[N12] Co2 Cr1 Ge2 Mn1 (C2/m, no. 12) (remark: doubtful: it includes the strain energy of another functional's geometry): energy of mixing from MnCoGe and CrCoGe in the P63/mmc structure = -2.725 meV/atom